Computed values

Calculations on Y2IrAuC in P4/mmm with PET-OMat-S (machine-learned potential) yield a polycrystalline shear modulus in the Voigt-Reuss-Hill approximation of 54.90 GPa, a VRH-averaged elastic modulus E of 142.5 GPa, an elastic stiffness coefficient c11 of 193.2 GPa, an elastic stiffness coefficient c12 of 41.46 GPa, an elastic stiffness coefficient c13 of 60.29 GPa and an elastic stiffness coefficient c33 of 414.0 GPa.
Calculations on MgHgZnSe3 in P3m1, no. 156 with Hartree-Fock yield a polycrystalline shear modulus in the Voigt-Reuss-Hill approximation of 22.50 GPa, a VRH-averaged elastic modulus E of 58.88 GPa, an elastic stiffness coefficient c11 of 85.90 GPa, an elastic stiffness coefficient c12 of 36.06 GPa and an elastic stiffness coefficient c13 of 30.47 GPa.
Calculations on BeCd3Se4 in I-42m, no. 121 with PET-OMAD-S (machine-learned potential) yield a polycrystalline shear modulus in the Voigt-Reuss-Hill approximation of 21.47 GPa, a VRH-averaged elastic modulus E of 57.20 GPa, an elastic stiffness coefficient c11 of 75.24 GPa, an elastic stiffness coefficient c12 of 47.32 GPa, an elastic stiffness coefficient c13 of 47.80 GPa and an elastic stiffness coefficient c33 of 73.87 GPa.
With PET-OMAD-S (machine-learned potential), we obtain for Y2HfAs3 in P-3m1 a polycrystalline shear modulus in the Voigt-Reuss-Hill approximation of 57.19 GPa, a VRH-averaged elastic modulus E of 143.2 GPa, an elastic stiffness coefficient c11 of 167.9 GPa, an elastic stiffness coefficient c12 of 50.02 GPa, an elastic stiffness coefficient c13 of 70.14 GPa and an elastic stiffness coefficient c33 of 147.8 GPa.
With PET-OMAD-S (machine-learned potential), we obtain for CaMgTe2 in R-3m, no. 166 a polycrystalline shear modulus in the Voigt-Reuss-Hill approximation of 28.22 GPa, a VRH-averaged elastic modulus E of 70.38 GPa, an elastic stiffness coefficient c11 of 82.81 GPa, an elastic stiffness coefficient c12 of 27.42 GPa, an elastic stiffness coefficient c13 of 29.58 GPa and an elastic stiffness coefficient c33 of 78.72 GPa.
With PET-OMAD-S (machine-learned potential), we obtain for Ti4Pt4SnSi3 in P-43m, no. 215 a polycrystalline shear modulus in the Voigt-Reuss-Hill approximation of 66.67 GPa, a VRH-averaged elastic modulus E of 176.0 GPa, a highest Gamma-point phonon wavenumber of the calculated cell of 359.6 cm-1, an energy of mixing ΔE_mix (reference states: TiPtSn and TiPtSi, both in space group F-43m) of 16.95 meV atom⁻¹, a Voigt-Reuss-Hill Poisson ratio ν_VRH of 0.320 and a longitudinal sound velocity vl (polycrystalline) of 5.179 km s⁻¹.
With PET-MAD-S 1.6 (machine-learned potential), we obtain for NbIrZn in P-6m2 a polycrystalline shear modulus in the Voigt-Reuss-Hill approximation of 57.93 GPa, a VRH-averaged elastic modulus E of 158.2 GPa, an elastic stiffness coefficient c11 of 347.4 GPa, an elastic stiffness coefficient c12 of 175.2 GPa, an elastic stiffness coefficient c13 of 89.89 GPa and an elastic stiffness coefficient c33 of 368.9 GPa.
Calculations on BaMoO4 in P2_1/m, no. 11 with DFT-PBEsol yield a polycrystalline shear modulus in the Voigt-Reuss-Hill approximation of 15.15 GPa, a VRH-averaged elastic modulus E of 40.31 GPa, an energy relative to the I41/a phase of 50.72 meV atom⁻¹, a Voigt-Reuss-Hill Poisson ratio ν_VRH of 0.330 and a longitudinal sound velocity vl (polycrystalline) of 3.497 km s⁻¹.
With PET-OMAD-S (machine-learned potential), we obtain for KSrMg4 in F-43m, no. 216 a polycrystalline shear modulus in the Voigt-Reuss-Hill approximation of 15.06 GPa, a VRH-averaged elastic modulus E of 36.50 GPa, an elastic stiffness coefficient c11 of 39.57 GPa, an elastic stiffness coefficient c12 of 11.82 GPa, an elastic stiffness coefficient c44 of 15.92 GPa and a Voigt-Reuss-Hill Poisson ratio ν_VRH of 0.211.
With SevenNet-0 (machine-learned potential), we obtain for Sr2RuInO6 in Fm-3m (remark: not the ground state) a polycrystalline shear modulus in the Voigt-Reuss-Hill approximation of 53.26 GPa, a VRH-averaged elastic modulus E of 143.1 GPa, an elastic stiffness coefficient c11 of 241.1 GPa, an elastic stiffness coefficient c12 of 108.0 GPa, an elastic stiffness coefficient c44 of 45.87 GPa and a Voigt-Reuss-Hill Poisson ratio ν_VRH of 0.343.
Calculations on CsZnGaF6 in P312 with SevenNet-l3i5 (machine-learned potential) yield a polycrystalline shear modulus in the Voigt-Reuss-Hill approximation of 13.24 GPa, a VRH-averaged elastic modulus E of 35.16 GPa, an elastic stiffness coefficient c11 of 66.89 GPa, an elastic stiffness coefficient c12 of 34.25 GPa, an elastic stiffness coefficient c13 of 19.31 GPa and an elastic stiffness coefficient c33 of 41.80 GPa.
With PET-MAD-S 1.6 (machine-learned potential), we obtain for Sr2Ge3Al5 in P-4m2 a polycrystalline shear modulus in the Voigt-Reuss-Hill approximation of 21.50 GPa, a VRH-averaged elastic modulus E of 57.28 GPa, an elastic stiffness coefficient c11 of 77.01 GPa, an elastic stiffness coefficient c12 of 46.56 GPa, an elastic stiffness coefficient c13 of 44.66 GPa and an elastic stiffness coefficient c33 of 87.05 GPa.